The reaction CH3S* + H2 → MeSH + H* at a full inhibitor layer of methanethiol (bound by MeSH + OH* → CH3S* + H2O; 4.5 per nm²) on OH-terminated amorphous Al2O3 (7.2 OH nm⁻²) (1.11 nm² periodic slab, gas held at 10 Pa) was studied in transition-state theory on HSE06-D3(BJ)//r2SCAN+rVV10 (remark: r2SCAN+rVV10 missed its lab check on layers' densities and losses; one patch of a glass that a learned potential made; the slab has a lower form), where its log10 of the net rate per site in s⁻¹ at 150 °C, ignoring competing reactions equals -15.2, its log10 of the net rate per site in s⁻¹ at 250 °C, ignoring competing reactions equals -11.9, its log10 of the net rate per site in s⁻¹ at 350 °C, ignoring competing reactions equals -9.5 and its log10 of the net rate per site in s⁻¹ at 450 °C, ignoring competing reactions equals -7.9.
Within transition-state theory on r2SCAN+rVV10, the reaction O-H* + BCl3 → O-BCl2* + HCl on OH-terminated amorphous SiO2 (4.1 OH nm⁻²) (1.45 nm² periodic slab, gas held at 10 Pa) (remark: this method missed its lab check on sticking probabilities; one patch of a glass that a learned potential made; the slab has a lower form) is found to have a log10 of the net rate per site in s⁻¹ at 150 °C, ignoring competing reactions of 4.4, a log10 of the net rate per site in s⁻¹ at 250 °C, ignoring competing reactions of 4.3, a log10 of the net rate per site in s⁻¹ at 350 °C, ignoring competing reactions of 4.0 and a log10 of the net rate per site in s⁻¹ at 450 °C, ignoring competing reactions of 3.6.
The reaction N-H* + Ru(dmpd)2 → N-Ru(dmpd)* + Hdmpd (Ru(dmpd)2 = bis(2,4-dimethylpentadienyl)ruthenium) at a full inhibitor layer of acetic acid (bound by AcOH + NH2* → C2H3O2* + NH3; 4.3 per nm²), less one molecule per cell, on amorphous Si3N4 with 4.3 NH2 and 4.3 NH per 100 Å² of surface (1.16 nm² periodic slab, gas held at 10 Pa) was studied in transition-state theory on rev-vdW-DF2//r2SCAN+rVV10 (remark: not checked against measurements; a spectator ligand has slipped on or left its metal; its edge-sharing tetrahedra may be unusually reactive; one patch of a glass that a learned potential made; the slab has a lower form; with estimated vibrations), where its log10 of the net rate per site in s⁻¹ at 150 °C, ignoring competing reactions equals -29.7, its log10 of the net rate per site in s⁻¹ at 250 °C, ignoring competing reactions equals -24.5 and its log10 of the net rate per site in s⁻¹ at 350 °C, ignoring competing reactions equals -20.9.
The reaction O-H* + Hf(NMe2)4 → O-Hf(NMe2)3* + HNMe2 (Hf(NMe2)4 = tetrakis(dimethylamido)hafnium) at a full inhibitor layer of (diethylamino)trimethylsilane (bound by SiMe3(NEt2) + H* → SiC3H9* + C4H11N; 2.5 per nm²) on OH-terminated amorphous HfO2 (6.7 OH nm⁻²) (1.19 nm² periodic slab, gas held at 10 Pa) was studied in transition-state theory on optB88-vdW//r2SCAN+rVV10 (remark: not checked against measurements; a surface atom is drawn up, over an unknown barrier; one patch of a glass that a learned potential made; the top may be a constrained point on the way into the layer; with estimated vibrations), where its log10 of the net rate per site in s⁻¹ at 150 °C, ignoring competing reactions equals -10.3, its log10 of the net rate per site in s⁻¹ at 250 °C, ignoring competing reactions equals -9.4 and its log10 of the net rate per site in s⁻¹ at 350 °C, ignoring competing reactions equals -8.7.
The reaction [C4H7O]* + Hf(NMe2)4 → NMe2* + [C4H7O]Hf(NMe2)3* (Hf(NMe2)4 = tetrakis(dimethylamido)hafnium) at a full inhibitor layer of butanal (bound by butanal → C4H7O* + ½ H2; 5.6 per nm²) on bare TiN(100) (1.78 nm² cell, gas at 10 Pa) was studied in transition-state theory on rev-vdW-DF2//r2SCAN+rVV10 (remark: not checked against measurements; from a constrained structure, not a true saddle; the final products' energy is unknown; with estimated vibrations), where its log10 of the net rate per site in s⁻¹ at 150 °C, ignoring competing reactions equals -47.7, its log10 of the net rate per site in s⁻¹ at 250 °C, ignoring competing reactions equals -40.0 and its log10 of the net rate per site in s⁻¹ at 350 °C, ignoring competing reactions equals -34.8.
The reaction SiMe3(NHSiMe3) → hmds* + H* (by N-H scission; SiMe3(NHSiMe3) = hexamethyldisilazane) on clean Ru(0001) (1.01 nm² periodic slab, gas held at 10 Pa) was studied in transition-state theory on rev-vdW-DF2//r2SCAN+rVV10 (remark: this method missed its lab check on sticking probabilities; assumes that the H is carried off; with estimated vibrations), where its log10 of the net rate per site in s⁻¹ at 150 °C, ignoring competing reactions equals -4.9, its log10 of the net rate per site in s⁻¹ at 250 °C, ignoring competing reactions equals -4.5, its log10 of the net rate per site in s⁻¹ at 350 °C, ignoring competing reactions equals -4.3 and its log10 of the net rate per site in s⁻¹ at 450 °C, ignoring competing reactions equals -4.0.
Within transition-state theory on r2SCAN+rVV10, the reaction Mo(NMe2)4 → C8H23MoN4* + H* (by C-H scission; Mo(NMe2)4 = tetrakis(dimethylamido)molybdenum) at a full inhibitor layer of acetylacetone (enol) (bound by Hacac → C5H7O2* + ½ H2; 2.7 per nm²) on clean W(110) (1.48 nm² periodic slab, gas held at 10 Pa) (remark: not checked against measurements; a product has no bond to the surface, and might desorb; assumes that the H is carried off; with estimated vibrations) is found to have a log10 of the net rate per site in s⁻¹ at 150 °C, ignoring competing reactions of -17.7, a log10 of the net rate per site in s⁻¹ at 250 °C, ignoring competing reactions of -15.5 and a log10 of the net rate per site in s⁻¹ at 350 °C, ignoring competing reactions of -14.0.